| formula | space group | functional | lowest optical-branch frequency at the BZ center (negative for an imaginary mode) [cm-1] |
|---|---|---|---|
| Fe2 Ni9 Pt1 | P3̄m1 | EAM (force field) | 85.13 |
| Ge1 Ni1 Pd1 Si1 | Pmn2₁ | PET-OMat-S (machine-learned potential) | 94.71 |
| Hf1 N1 Ti1 | Pmn2₁ | SevenNet-l3i5 (machine-learned potential) | 78.43 |
| Cd2HgS2Se | P3m1 | PET-OMat-S (machine-learned potential) | 26.95 |
| Cu1 Ir1 Ni1 Ru1 | Pmm2 | PET-OMat-S (machine-learned potential) | 116.2 |
| Cu1 S4 Zn1 | P2₁/c | PET-OMat-S (machine-learned potential) | 77.46 |
| C1 Nb1 Ta1 | P3m1 | PBEsol | 148.9 |
| TaNbN2 | P-6m2 | PET-OMAD-S (machine-learned potential) | 103.3 |
| Al1 O3 Sc1 | R3̄ | SevenNet-l3i5 (machine-learned potential) | 219.7 |
| Mg4 O5 Zn1 | I4/mmm | MACE-MPA-0+D3(BJ) (machine-learned potential) | 126.6 |
| Au1 In1 Sn1 | C2/m | PET-OMAD-S (machine-learned potential) | 30.82 |
| Br1 P1 Ti2 | P6̄m2 | SevenNet-l3i5 (machine-learned potential) | 170.9 |
| Ge1 Si3 Sn2 | Imm2 | PET-OMAD-S (machine-learned potential) | 54.43 |
| C1 N2 Nb2 Ta1 | Immm | PET-OMat-S (machine-learned potential) | 100.9 |
| Al3 Ni1 Pt1 | P3m1 | MACE-MPA-0 (machine-learned potential) | 131.1 |
| Ga1 In1 S1 Se1 | P3̄m1 | PBE+D3(BJ) | 19.90 |
| Bi1 S1 Sb1 Te2 | Cm | PET-OMAD-S (machine-learned potential) | 34.30 |
| Ge1 Si1 W1 | I4mm | PBEsol | 186.7 |
| Fe1 Ni2 | I4/mmm | EAM (force field) | 183.1 |
| TaNbRu2 | P4/mmm | r2SCAN | 109.7 |
| Na3AsSe4 | P-421c | PET-MAD-S 1.6+D3(BJ) (machine-learned potential) | 24.40 |
| Ag1 In1 Se2 | P4/nmm | PET-MAD-S 1.6 (machine-learned potential) | 21.75 |
| C1 Hf1 N1 Zr1 | P4/mmm | PET-OMat-S (machine-learned potential) | 182.1 |
| HfTiSi4 | P2/c | PBEsol | 96.43 |